Simulation summary

When ordered Cd0.5Zn0.5 (space group P-6m2) is calculated with GGA-PBE, the formation energy is 0.10 eV/atom.
When InAlN2 (space group P3m1) (+1% biaxial strain in the (0001) plane, other dimensions held) is calculated with GGA-PBEsol, the hole mass (harmonic mean over directions) is 0.390 m_e, the energy relative to the unstrained cell is 2.891 meV/atom and the mean in-plane stress, positive in tension is 3.595 GPa.
When TiCoSi (space group P-62m) (-1.5% biaxial strain in the (0001) plane) is calculated with SCAN, the density of states within about 0.2 eV of the Fermi level is 0.576 states/eV per atom.
When Hf3S2Se3Te (space group P3m1) (+2.4% biaxial strain in (0001), no Poisson relaxation) is calculated with rev-vdW-DF2, the density of states within about 0.2 eV of the Fermi level is 0.102 states/eV per atom, the energy relative to the unstrained cell is 11.31 meV/atom and the mean in-plane stress, positive in tension is 3.096 GPa.
When 4H-SiC (initial space group P63mc, form 2) is calculated with PET-OMAD-S (machine-learned potential), the energy relative to the P3m1 structure is 0.82 meV/atom.
We ran GGA-PBEsol on NbVN2 (space group P-6m2) and found that its density of states at the Fermi level is 0.307 states/eV per atom and its mean Fermi velocity is 3.240 10⁵ m/s.
When MoHfO5 (space group C2) (at 2 gigapascals) is calculated with GGA-PBE, the volume is 12.4 Å³/atom.
When HfMoP2 (space group P-3m1) (uniaxial strain ∥ [11-20]: +1.2%) is calculated with GGA-PBE, the mean transverse strain is -0.301 %.